Simulation summary

RuO4 adsorbed on a full inhibitor layer of CF3COOH (bound by CF3COOH + OH* → C2O2F3* + H2O; 3.4 per nm²), less one molecule per cell, on a-SiO2 with an OH site density of 4.1 sites/nm² (cell footprint 1.45 nm²) was studied in transition-state theory on optB88-vdW//r2SCAN+rVV10 (remark: not checked against measurements; one patch of a glass that a learned potential made; the slab has a lower form; with estimated vibrations), where its Arrhenius activation energy of molecular desorption at 250 °C equals 0.41 eV, its decadic logarithm of the molecular desorption rate constant in s⁻¹ at 150 °C equals 10.5, its decadic logarithm of the molecular desorption rate constant in s⁻¹ at 250 °C equals 11.4 and its decadic logarithm of the molecular desorption rate constant in s⁻¹ at 350 °C equals 12.1.
Within HSE06 ΔSCF on r2SCAN geometries, an In atom (neighbours O at 2.03, 2.10, 2.15, 2.40 and 2.53 Å; H at 1.92 Å; nearest metal Zn at 3.00 Å; 1.92 Å from the defect) at interstitial H (charge -1; as H on metal; nearest metals In at 1.9 Å, In at 2.0 Å, Zn at 3.3 Å, Zn at 3.3 Å and Ga at 3.3 Å) in amorphous InGaZnO4 (remark: not checked against measurements; a learned potential made the glass; usually not the lowest form at this charge; without the cell's charged background, about 0.2 eV higher per unit of positive charge) is found to have a ΔE_B(In 3d) with respect to the pristine-film In average of -0.35 eV.
Within r2SCAN+rVV10, a Mo atom (in ClMoO2; bonded to 2 O and Cl, and to N of the surface) of the adsorbed product of the step N-H* + MoO2Cl2 → N-MoO2Cl* + HCl on fully NH-covered TiN(111), with NH on the N sites that continue the bulk lattice (adsorbed at an areal density of 1.08/nm²) (remark: an idealized termination; the product may have lower forms) is found to have a r(Mo-O) of 1.71 Å, a r(Mo-Cl) of 2.31 Å, a distance from adsorbate Mo to the bonded surface N atom of 1.86 Å and a height relative to the topmost heavy atom of the surface before adsorption of 2.0 Å.
Within rev-vdW-DF2 on r2SCAN+rVV10 geometries, the reaction Ca-O + H2O → Ca-OH + H-O of one molecule with one Ca-O bond in CaMgSi2O6 (amorphous) (at one 2.24 Å bond picked for a low transition state, with the attacked Ca bonded to 5 O, and the leaving O to 1 Si, 1 Mg and 1 Ca at angles of 99° and 107° to the bond) (remark: barely checked against measurements; a learned potential made the glass; other bonds change too; probably about 0.2 eV too low, to judge by coupled cluster on molecules; the search is unsure in glasses with a metal; the attacked bond doesn't fully break) is found to have a relative TS energy ΔE_TS (w.r.t. the gas-phase reactant and guest-free glass) of -0.33 eV and an activation energy E_a from the lowest-energy pre-reaction state at the bond of 0.24 eV.
Within r²SCAN, an O atom (bonded to 1 Ga and 3 Zn; 3.16 Å from the defect) at an O vacancy (charge +2; the missing O was bonded to 1 Ga and 3 Zn; nearest metals Zn at 1.9 Å, Zn at 2.4 Å, Ga at 2.8 Å, Zn at 3.0 Å and Zn at 3.1 Å) in amorphous In-Ga-Zn oxide (In:Ga:Zn = 1:3:6) (remark: not checked against measurements; a learned potential made the glass; without the cell's charged background, about 0.2 eV higher per unit of positive charge; with the core hole its sign may differ) is found to have a ΔE_B(O 1s, initial state) with respect to the pristine-film O average of 0.31 eV and an O 1s BE shift (initial state only, same atom, defective minus pristine) of 0.12 eV.
gaseous ZrF2(NH2) (name: amidodifluorozirconium) was studied in ωB97M-V//ωB97X-D3(BJ), where its energy change of the cation on relaxation from the neutral geometry equals -0.20 eV and its anion relaxation energy (E_relaxed − E_neutral geometry) equals -0.03 eV.
Within optB88-vdW//r2SCAN+rVV10, the reaction Hf(OtBu)4 → Hf(OtBu)3* + OtBu* (Hf(OtBu)4 = tetrakis(tert-butoxo)hafnium) on a-HfO2 with an OH site density of 6.7 sites/nm² (cell footprint 2.39 nm²) (remark: not checked against measurements; one patch of a glass that a learned potential made) is found to have a reaction energy to the adsorbed products relative to the separated reactants (annealed surface) of -1.93 eV.
Within detailed balance with unit sticking on optB88-vdW//rev-vdW-DF2, Ru(chd)(CO)3 adsorbed on Ru(0001) (chd: 1,3-cyclohexadiene) (remark: the same calculation in rev-vdW-DF2 missed its lab check on binding energies) is found to have a base-10 logarithm of the desorption rate constant in s⁻¹ at 200 °C of -16.0, a base-10 logarithm of the desorption rate constant in s⁻¹ at 300 °C of -9.6 and a base-10 logarithm of the desorption rate constant in s⁻¹ at 400 °C of -5.2.
Within r²SCAN, an O atom (bonded to 1 Ga and 3 Zn; 2.95 Å from the defect) at interstitial H (charge -1; as H on metal; nearest metals Zn at 1.6 Å, In at 2.1 Å, Zn at 2.5 Å, Ga at 2.5 Å and Zn at 3.2 Å) in amorphous In-Ga-Zn-O (In:Ga:Zn = 2:1:2) (remark: such values missed their lab check; a learned potential made the glass; usually not the lowest form at this charge; includes a lasting rearrangement of the glass) is found to have a ¹⁷O quadrupolar coupling constant C_Q of -2.26 MHz and a η_Q of 0.80.
wurtzite AlN, 180° DW, (21-30) wall plane, V_Al at the wall (IDB* model, kink interval 2½ cells, step mechanism: kink motion, charge: -3, wall area per defect: 82 Å²) was studied in HSE06 on r2SCAN+rVV10 geometries (remark: not checked against measurements), where its activation energy for motion of an equal area of pristine domain wall equals 1.011 eV.
The N_O defect in alpha-Al2O3 (R-3c, No. 167) (q = +5, N relaxed off-site to a vacancy–interstitial-like geometry, no electron–phonon scattering, defect density 1e20 cm⁻³, isotropic average) was studied in PBEsol (partly with r2SCAN force constants) + T-matrix and Boltzmann transport (remark: the same calculation in r2SCAN missed its lab check on dopants that give free carriers; the defect's scattering is probably a little low), where its lattice thermal conductivity κ_L at 200 K equals 36.9 W m-1 K-1, its lattice thermal conductivity κ_L at 400 K equals 18.0 W m-1 K-1 and its lattice thermal conductivity κ_L at 600 K equals 12.8 W m-1 K-1.
Within r2SCAN + Landauer transport, the oxygen-containing 52.2° asymmetric Σ75 boundary with GB planes (3 -4 0) and (2 -11 10) in bcc molybdenum (lowest arrangement found, 2.69 solute atoms per nm²) (remark: this method missed its lab check on pure metals' clean boundaries; the solute changed the boundary's structure) is found to have an excess specific resistance relative to the clean boundary of 0.106 fΩ m², a RA product of 1.05 fΩ m², an electron reflection coefficient R (mean), (3 -4 0) side incidence of 55.7 %, an electron reflection coefficient R (mean), (2 -11 10) side incidence of 55.0 % and a Landauer–Büttiker conductance per unit area of 0.5263 ×10¹⁵ S/m².
Within r2SCAN+rVV10, a free-standing Hf0.5Zr0.5O2 slab (parent phase: polar orthorhombic Pca21, orientation: (011), cation layers: 8) (P ∥ c, alt. Hf/Zr planes, F⁻ ads. on (+) face, O swapped for F on (−) face, 1 each per 37 Å²) (remark: not checked against measurements) is found to have a (d_1,2 − d_bulk)/d_bulk for cation planes numbered from the +P face of -21.5 %, a (d_2,3 − d_bulk)/d_bulk for cation planes numbered from the +P face of 10.1 %, a (d_3,4 − d_bulk)/d_bulk for cation planes numbered from the +P face of -3.1 %, a (d_4,5 − d_bulk)/d_bulk for cation planes numbered from the +P face of 2.5 %, a (d_5,6 − d_bulk)/d_bulk for cation planes numbered from the +P face of -2.2 % and a (d_6,7 − d_bulk)/d_bulk for cation planes numbered from the +P face of 4.5 %.
Within HSE06 ΔSCF, an N atom (bonded to 4 Si at 1.79 to 2.02 Å; 5.9 Å from the defect's centre; 1.7 Å into the amorphous Si4O5N2 from the interface) at a Si vacancy (charge 0; 1.8 Å into the Si from the interface) in a stack of Si4O5N2 on Si(001) (remark: atoms' shifts narrowly missed their lab check; one small model of the interface; atoms move off their sites; not converged with the cell's size) is found to have a core-level shift (CLS) of N 1s from its mean binding energy inside the pristine (defect-free) amorphous Si4O5N2 of 0.85 eV.
W at an Zr site in a-Zr41Si11N48 (averaged over the different sites) was studied in RPBE on r2SCAN geometries (remark: not checked against measurements; a learned potential made the glass; some hops don't start from their lowest state; sites were chosen for an easy hop of the host's atom), where its energy barrier for hopping into an adjacent Zr vacancy equals 1.86 eV.
Within binary-encounter-Bethe (BEB) theory on Hartree-Fock orbitals with an ωB97M-V threshold, gaseous SeCl(NCO) (name: chloro(isocyanato)selenium) (remark: not checked against measurements) is found to have a maximum total electron ionization cross section σ_max of 10.5 Å² and an electron impact energy at maximum σ_ion of 78 eV.
Within rev-vdW-DF2, Co(tmeda)Cl adsorbed on Si-terminated CoSi2(111) (tmeda: tetramethylethylenediamine) (remark: some starts fell apart, so it may be short-lived) is found to have a d(Co–N) in the adsorbate of 2.19 Å and a d(Co–Cl) in the adsorbate of 2.46 Å.
Within r2SCAN+rVV10, polar orthorhombic (Pca21) HfO2 with Si on 6.25% of the cation sites and uncompensated vacancies on 1.56% of the O sites (stress-free, one quasi-random Hf30Si2O63 cell, uniform polarization reversal with oxygen crossing the cation planes, through Pbcm) is found to have a mean anion displacement relative to the cations of 0.792 Å and an effective charge per anion over the polarisation reversal path of -2.08 e.
Within RPBE-D3//r2SCAN+rVV10, SiH2Cl2 adsorbate on NH2/NH-terminated β-Si3N4(0001) (6.0 NH2 nm⁻², 6.0 NH nm⁻²) (undissociated, 0.67 molecules/nm²) (remark: not checked against measurements) is found to have an adsorption energy E_ads (negative = exothermic) of -0.57 eV.
the gas-phase reaction SnH2(AsH3) → SnH2 + AsH3 was studied in a collision-limit estimate on ωB97M(2)//PBE0-D3(BJ) (remark: not checked against measurements), where its log10 of the upper-bound first-order rate constant (s⁻¹) in the high-pressure limit at 200 °C equals 10.3, its log10 of the upper-bound first-order rate constant (s⁻¹) in the high-pressure limit at 300 °C equals 11.3 and its log10 of the upper-bound first-order rate constant (s⁻¹) in the high-pressure limit at 400 °C equals 11.9.
Within DLPNO-CCSD(T)/CBS//B3LYP-D4 plus ωB97M-V/SMD solvation, the breaking of the Si-N bond by OH⁻(aq) in SiN_x modeled as the cluster SiF3-NHSiH3 (plus 3 explicit H2O, etchant conc. 1 M, proceeding associatively) (remark: this method missed its lab check; the change with temperature is unreliable; ωB97M-V's Si-N barriers are far below those from measured etch rates) is found to have a lg(k/s⁻¹) per bond from Eyring theory at 80 °C and c(etchant) = 1 mol/L of 3.0.
The V_As-V_Ga complex in cubic GaAs (charge -1, spin 1/2, about Cs symmetry, nucleus: As with 4 Ga at 2.44 to 2.49 Å, 2.47 Å from the atom with the most spin, mean of 2 alike) was studied in HSE06 (remark: this charge is never the stable one; the isotropic part lacks core polarization; in a test radical the isotropic part was over 25% off the all-electron value), where its ⁷⁵As principal hyperfine coupling constant of smallest magnitude equals 28.0 MHz, its ⁷⁵As hyperfine principal component A_2 (ordered by magnitude) equals 31.7 MHz and its largest-magnitude principal value of the ⁷⁵As hyperfine tensor equals 68.8 MHz.
Within scalar-relativistic PBE0, an isolated pair of neutral Mo and La atoms (lowest electronic state found, classical scattering by the repulsive part of the potential, by centre-of-mass energy) (remark: not checked against measurements) is found to have a transport cross section at 100 eV of 5.20 Å², a transport cross section at 300 eV of 3.45 Å², a transport cross section at 1000 eV of 1.95 Å² and a transport cross section at 3000 eV of 1.06 Å².
The reaction Al-O + HF → Al-F + H-O of one molecule with one Al-O bond in Al2SiO5 (amorphous) (at one representative 1.8 Å Al–O bond, attacked Al coordinated by 4 O, leaving O by 1 Si and 2 Al at 92° and 138° to that bond) was studied in rev-vdW-DF2 on r2SCAN+rVV10 geometries (remark: barely checked against measurements; a learned potential made the glass; other bonds change too; probably about 0.2 eV too low, to judge by coupled cluster on molecules; the search is unsure in glasses with a metal), where its relative TS energy ΔE_TS (w.r.t. the gas-phase reactant and guest-free glass) equals 1.29 eV and its activation energy E_a from the lowest-energy pre-reaction state at the bond equals 0.41 eV.